First-principles data

Q: What does DFT (PBEsol) give for Y4Po3Te (space group Pm-3m, no. 221) (remark: doubtful: the cell and its end members may not have kept one structure)?
A: The mixing energy relative to YPo and YTe in the Fm-3m structure is 7.793 meV per atom.

Task: estimate the DFT (PBEsol) result for W(Hf)^0 in Hf2WIrO8 (space group Cmmm, no. 65) (periodic cell with 24 atoms) (remark: doubtful: the moment doesn't fit the electron count, so bands are partly filled on this k-mesh).
Answer: total spin moment m_s of the cell 1.775 μB and maximum local spin moment 0.606 μB

Q: What does MS0 give for U3As4 (space group I-43d, no. 220)?
A: The electronic density of states near the Fermi level (within about 0.4 eV) is 1.681 states/eV per atom, the spin polarisation in the vicinity of the Fermi level is 89.63 % and the maximum local spin moment is 1.947 μB.
When it is measured, the ordered moment is 1.71 μB (Th3P4 type, for U).

Q: What does r2SCAN meta-GGA give for Cd substituting for Al (site 4 of 5) in Ti4CuAl5 (space group P3m1) (1 in 20)?
A: The unit-cell parameter a is 2.884 angstrom, the lattice constant c is 22.36 angstrom, the ⟨d⟩ from the doped site to its 12 NNs is 2.850 angstrom and the change in average atomic volume is 0.953 %.